First-principles data

BaCa2Pt9 [R-3m] | DFT-r2SCAN | computed E_gap 0.00 eV